{"compound": "HfO2 (amorphous, initially bare) after HBr adsorption to a surface coverage of 0.8 per square nanometer", "system": "1.20 nm² surface cell", "method": "HSE06//r2SCAN+rVV10", "remark": "one patch of a glass that a learned potential made", "shift of the vacuum level from the unmodified surface, relative to the potential deep in the slab [eV]": 0.14}
{"compound": "hydroxylated bixbyite In2O3(111), with 3.4 bridging OH per nm², after adsorbing 3.4 HF per nm²", "system": "1.78 nm² cell", "method": "HSE06//r2SCAN+rVV10", "remark": "a rebuilt layer, which a real surface needn't reach", "shift of the vacuum level from the unmodified surface, relative to the potential deep in the slab [eV]": 1.65}
{"compound": "initially clean β-Si3N4(10-10) with 3.0 N/nm² replaced by Cl (3 Cl per N)", "system": "1.32 nm² surface cell", "method": "r2SCAN+rVV10", "remark": "a rebuilt layer, which a real surface needn't reach; this coverage is unstable against its neighbours, or a lower structure was missed", "shift of the vacuum level from the unmodified surface, relative to the potential deep in the slab [eV]": -0.05}
{"compound": "Si(100)-(2×1), with one H on each dimer atom, after adsorbing 2.5 HCl per nm²", "system": "1.18 nm² cell", "method": "r2SCAN+rVV10", "remark": "a rebuilt layer, which a real surface needn't reach; this method missed its lab check on level shifts", "shift of the vacuum level from the unmodified surface, relative to the potential deep in the slab [eV]": 0.38}